DFT results

compound & symmetry & theory & total EPC strength \\
\hline
Hg3In & Pm-3m & linear response in PBEsol & 0.97 \\
LiCo2Se4 & P-3m1 & linear response in PBEsol & 0.28 \\